{"compound": "gaseous ReOF2⁺", "system": "triplet, cation of: difluorooxorhenium", "method": "B2GP-PLYP-D3(BJ)//ωB97X-D3(BJ)", "remark": "the singlet is spin-contaminated, so the true gap may differ much; a ground state's spin is unsure", "singlet–triplet splitting ΔE_ST (singlet minus triplet, no ZPE) [eV]": -0.04}
{"compound": "single tin solute atom on a substitutional site 2.2 Å below the (110) surface of tantalum", "method": "RPBE on rescaled rev-vdW-DF2 geometries", "remark": "the same calculation in rev-vdW-DF2 missed its lab check on pure metals", "substitutional energy of Sn at the Ta site (reference states: crystalline α-Sn and Ta) [eV]": 0.46, "segregation energy E_seg with respect to the same type of site at a depth of 4.6 Å (negative if this site is favoured) [eV]": 0.53}
{"compound": "gas-phase reaction SbMe2(OiPr) → SbMe2 + OiPr", "method": "PBE0-D3(BJ)", "Sb-O internuclear distance to the outgoing ligand in the undissociated reactant [angstrom]": 1.979, "summed Wiberg-Mayer bond order to the departing ligand": 0.73, "relaxed bond stiffness (inverse compliance) of the bond being cleaved [N/m]": 293, "net Bader charge on the leaving group in the reactant [e]": -0.64, "D_e (frozen fragment geometries) [kJ mol⁻¹]": 299}
{"compound": "intrinsic-type stacking fault lying on (111) in substitutionally disordered ZB-Zn₀.₈₃₃Mg₀.₁₆₇Se", "system": "unsegregated", "method": "DFT-r2SCAN", "remark": "this method missed its lab check", "stacking-fault energy γ_SF [mJ/m²]": 10.5}
{"compound": "gaseous Al(OH2)", "system": "name: aquaaluminium", "method": "ωB97M-V without VV10//ωB97X-D3(BJ)", "remark": "a structure keeps a stray imaginary mode", "permanent electric dipole moment [D]": 4.39}
{"compound": "otherwise clean Si(001)-2×1, with one Sn atom just under the site", "system": "reaction Cl* + H* → HCl(g) (recombinative desorption) at the two atoms of one dimer (Si-Cl and Si-H), 2.36 nm² cell", "method": "transition-state theory on HSE06-D3(BJ)//r²SCAN+rVV10", "remark": "r2SCAN+rVV10 missed its lab check on barriers; the products lie above the transition state; the saddle may be that of another motion", "common logarithm of the reaction rate constant over the barrier (s⁻¹) at T = 400 °C": -4.1, "common logarithm of the reaction rate constant over the barrier (s⁻¹) at T = 600 °C": 0.2, "common logarithm of the reaction rate constant over the barrier (s⁻¹) at T = 800 °C": 2.9, "common logarithm of the reaction rate constant over the barrier (s⁻¹) at T = 1000 °C": 4.7}
{"compound": "am-InGaZnO₄ with a surface OH concentration of 6.9 per nm²", "system": "surface Ga atom (bonded to 3 O, and to F of the adsorbate; 1.5 Å below the adsorbate-free surface's top heavy atom) beside reacted NF3 (split into FNO (with O from the slab, with no bond to the surface), F (on Ga and Zn) and F (on Ga)), adsorbate coverage of 0.86 per nm²", "method": "r²SCAN ΔSCF on r²SCAN+rVV10 geometries", "remark": "its lab check passed, but had no case like this; one small patch, and a learned potential made the glass; the surface is metastable, as it has a lower form; its calibration, in a metal, may not carry over; other products may be lower", "binding energy E_b of the gallium 2p3/2 level with respect to the vacuum level of the surface without adsorbates (calibrated to one measured line) [eV]": 1122.49}
{"compound": "CH3CCH3 adsorbed on Al-terminated Al3Ti(110)", "method": "RPBE//rev-vdW-DF2", "remark": "the same calculation in rev-vdW-DF2 missed its lab check", "formation energy relative to CH₄(g) and H₂(g) [eV]": 3.24}
{"compound": "the reaction CH3CHOH* → CH2CHOH* + H* on Cu(111)", "method": "harmonic transition-state theory on optB88-vdW//rev-vdW-DF2", "remark": "the same calculation in rev-vdW-DF2 missed its lab check on barriers", "log10 of the forward rate coefficient in s⁻¹ at 200 °C": 6.9, "log10 of the forward rate coefficient in s⁻¹ at 300 °C": 8.2, "log10 of the forward rate coefficient in s⁻¹ at 400 °C": 9.1, "log10 of the reverse reaction rate per site in s⁻¹ at unit coverages and 300 °C": 6.7}
{"compound": "diamond cubic Si", "space_group": "Fd-3m", "system": "interstitial Ir, charge 0, spin 1/2, about Cs symmetry, nucleus: Si with 4 Si at 2.33 to 2.53 Å and 1 Ir at 2.38 Å, 4.69 Å from the atom with the most spin", "method": "DD-PBE0 on HSE06 geometries", "remark": "the isotropic part lacks core polarization", "isotropic hyperfine interaction with the ²⁹Si nucleus [MHz]": -10.3, "b(²⁹Si) (A∥ = a + 2b) [MHz]": -14.6}
{"compound": "isolated system of one neutral aluminum atom and one neutral iridium atom", "system": "zero of energy at infinitely separated atoms, lowest electronic state obtained", "method": "scalar-relativistic r²SCAN", "remark": "not checked against measurements; lacks spin-orbit coupling, which matters here", "V(r = 0.9 Å) [eV]": 179.3, "V(r = 1 Å) [eV]": 112.1, "V(r = 1.1 Å) [eV]": 70.06, "V(r = 1.2 Å) [eV]": 43.26, "V(r = 1.3 Å) [eV]": 26.40, "V(r = 1.4 Å) [eV]": 15.68}
{"compound": "interstitial H in amorphous In-Ga oxide (In:Ga = 2:1)", "system": "charge +1, as a hydroxyl whose O is bonded to In at 2.18 Å, In at 2.37 Å, In at 2.47 Å, with the next O 1.92 Å from H", "method": "DFT-r2SCAN", "remark": "a learned potential made the glass; this method's wavenumbers just missed their lab check", "harmonic O-H stretching frequency [cm^-1]": 3478, "d(O–H) [angstrom]": 0.979, "net atomic charge of H from Bader analysis [e]": 0.58}
{"compound": "wurtzite-structure AlN with 25% of its cation sites occupied by Y", "system": "0 GPa, Al₃₆Y₁₂N₄₈ quasirandom supercell, single configuration", "method": "DFT-r2SCAN", "v_L along c at constant D [km s⁻¹]": 8.67}
{"compound": "orthorhombic Hf₀.₅Zr₀.₅O₂(100)/amorphous SiO₂ stack", "system": "Zr atom (bonded to 7 O at 2.03 to 2.26 Å; 6.3 Å into the orthorhombic Hf0.5Zr0.5O2 from the interface) in a stack", "method": "PBEsol ΔSCF on HSE06 geometries", "remark": "atoms' shifts narrowly missed their lab check; one small model of the interface; the alloy is an ordered stand-in", "Zr 3d core-level shift (CLS) from the average BE inside the orthorhombic Hf₀.₅Zr₀.₅O₂ layer [eV]": 0.06, "initial-state part of the Zr 3d shift (relative to the mean line inside the orthorhombic Hf0.5Zr0.5O2) [eV]": 0.07, "final-state (screening) part of the Zr 3d shift (relative to the mean line inside the orthorhombic Hf0.5Zr0.5O2) [eV]": -0.01}
{"compound": "P2 adsorbed on the Si-terminated C54 TiSi₂(111) surface", "method": "rev-vdW-DF2", "remark": "this method missed its lab check; some starts fell apart, so it may be short-lived", "formation energy relative to PH₃(g) and H₂(g) [eV]": -1.50}
{"compound": "the gas-phase dissociative ionization e⁻ + CuCp(thf) → CuCp⁺ + THF + 2 e⁻", "system": "thf: tetrahydrofuran", "method": "PBE0-D3(BJ)//ωB97X-D3(BJ)", "remark": "not checked against measurements", "E_th (thermochemical, 0 K) [eV]": 8.52}